crystal; system; theory; remark; result
HCHO(ads) → HCO(ads) + H(ads) on Rh(111) at a F precoverage of 11.9 nm⁻²; 1.01 nm² of surface per periodic cell; rev-vdW-DF2; "this method missed its lab check on clean surfaces' barriers; the barrier may be too high, as the path starts above the reactants' lowest state; only an estimate, as no saddle converged"; "reaction barrier measured from the adsorbed reactant 1.40 eV; change in transition-state energy from the clean surface, with both energies relative to the gas 1.17 eV"
SiClF2(ads) → SiF2(ads) + Cl(ads) on Ti5Si3(0001) with mixed Si/Ti termination; -; RPBE//rev-vdW-DF2; the program warned about an electronic state; reaction barrier measured from the adsorbed reactant 0.81 eV
CH3OH* → CH3* + OH* on Ir(111) precovered with 9.7 O atoms/nm²; 1.03 nm² of surface per periodic cell; rev-vdW-DF2; "this method missed its lab check on clean surfaces' barriers; the layer rearranges into a higher form than its reference, and a lower one may exist; the barrier may be too high, as the path starts above the reactants' lowest state; the search may have missed a lower arrangement of the layer"; "reaction barrier measured from the adsorbed reactant 2.30 eV; Ea of the reverse step, with the products adsorbed apart as the reference 1.61 eV"
reaction tmeda* → CH3N(CH3)CH2CHN(CH3)CH3* + H* on Al-terminated NiAl(100); tmeda: tetramethylethylenediamine; RPBE//rev-vdW-DF2; -; "reaction barrier measured from the adsorbed reactant 1.40 eV; saddle-point energy with respect to the gaseous reactant 1.23 eV"
reaction Ru(tmm)(CO)3* → Ru(tmm)(CO)2* + CO* on Ru(10-15) precovered with 8.9 NH per nm²; 1.69 nm² cell, tmm: trimethylenemethane; r²SCAN+rVV10//rev-vdW-DF2; the same calculation in rev-vdW-DF2 missed its lab check on clean surfaces' barriers; "reaction barrier measured from the adsorbed reactant 0.09 eV; saddle-point energy with respect to the gaseous reactant -2.22 eV"
formation of Mo* and C6H6* from Mo(C6H6)* on Mo(321) precovered with 16.2 × 10¹⁴ O atoms/cm²; 1.11 nm² of surface per periodic cell; r²SCAN+rVV10//rev-vdW-DF2; "the same calculation in rev-vdW-DF2 missed its lab check on clean surfaces' barriers; an adsorbed state may be short-lived; the surface itself rearranges; the layer rearranges into a higher form than its reference, and a lower one may exist; a lower path may have been missed; only an estimate, as no saddle converged; the top lies below the separated reactants or products"; reaction barrier measured from the adsorbed reactant 2.04 eV
dissociation RuO4* → RuO3* + O* on the mixed Ru/Si-terminated RuSi(110) surface (CsCl structure) precovered with 4.1 N(CH3)2 per nm²; 0.97 nm² of surface per periodic cell; RPBE//rev-vdW-DF2; "the surface itself rearranges; the layer rearranges into a higher form than its reference, and a lower one may exist; an adsorbed state may be short-lived; only an estimate, as no saddle converged"; reaction barrier measured from the adsorbed reactant 1.19 eV
CH2NCH* → CHNCH* + H* on Pt(111); -; rev-vdW-DF2; this method missed its lab check; reaction barrier measured from the adsorbed reactant 0.83 eV
the reaction SiH4* → SiH3* + H* on Si-terminated NbSi2(10-12) precovered with 7.8 CH3 per nm²; 1.53 nm² cell; r²SCAN+rVV10//rev-vdW-DF2; "the same calculation in rev-vdW-DF2 missed its lab check on clean surfaces' barriers; the surface itself rearranges; the layer rearranges into a higher form than its reference, and a lower one may exist; may include a further rebuilding of the surface"; "reaction barrier measured from the adsorbed reactant 0.04 eV; Ea of the reverse step, with the products adsorbed apart as the reference 0.73 eV; change in transition-state energy from the clean surface, with both energies relative to the gas 0.63 eV"
decomposition of surface-bound Al(CH₂CHCH₂)Cl₂ to surface-bound AlCl₂ and CH₂CHCH₂ on aluminum-terminated Ni₂Al₃(101̄1); -; r²SCAN+rVV10//rev-vdW-DF2; the same calculation in rev-vdW-DF2 missed its lab check; "reaction barrier measured from the adsorbed reactant 0.52 eV; saddle-point energy with respect to the gaseous reactant -2.39 eV"
NH* + * → H* + N* on Al/Ru-terminated RuAl(110), with * a surface site; -; rev-vdW-DF2; this method missed its lab check; reaction barrier measured from the adsorbed reactant 1.23 eV
fragmentation of surface-bound RhCl(CO)2 into surface-bound RhCl(CO) and CO on RhAl(110) with Al/Rh termination and a pre-existing Rh adlayer of 15.8 atoms nm⁻²; 1.01 nm² of surface per periodic cell; rev-vdW-DF2; "this method missed its lab check on clean surfaces' barriers; the surface itself rearranges"; "reaction barrier measured from the adsorbed reactant 0.22 eV; saddle-point energy with respect to the gaseous reactant -3.80 eV"
Hf(NH2)Br2(ads) → Hf(NH)Br2(ads) + H(ads) on HfN(100) with mixed Hf/N termination; -; r²SCAN+rVV10//rev-vdW-DF2; "the same calculation in rev-vdW-DF2 missed its lab check; the barrier may be too low, as DFT didn't follow the whole path"; reaction barrier measured from the adsorbed reactant 0.67 eV
SiH3Cl* → SiH2Cl* + H* on the Si-terminated Mo3Si(110) surface with 3.0 CO/nm² preadsorbed; 1.35 nm² of surface per periodic cell; rev-vdW-DF2; this method missed its lab check on clean surfaces' barriers; "reaction barrier measured from the adsorbed reactant 0.18 eV; Ea of the reverse step, with the products adsorbed apart as the reference 0.01 eV; saddle-point energy with respect to the gaseous reactant -1.34 eV; change in transition-state energy from the clean surface, with both energies relative to the gas 0.06 eV"
SiHCl3* → SiCl3* + H* elementary reaction on Si-terminated PtSi ((011) facet, axes b < a < c) with an Pt precoverage of 17.7 per nm²; 1.58 nm² of surface per periodic cell; RPBE//rev-vdW-DF2; "an adsorbed state may be short-lived; it may split as it lands; the saddle is mainly another motion than the bond's breaking; the reactant is unbound in this method, so this means little"; reaction barrier measured from the adsorbed reactant 0.03 eV
the reaction Zr(CH3CH(CH2)CH3)Cp2Cl* → ZrCp2Cl* + CH3CH(CH2)CH3* on Al-terminated D023-ZrAl3(110); -; RPBE//rev-vdW-DF2; the saddle is mainly another motion than the bond's breaking; reaction barrier measured from the adsorbed reactant 0.81 eV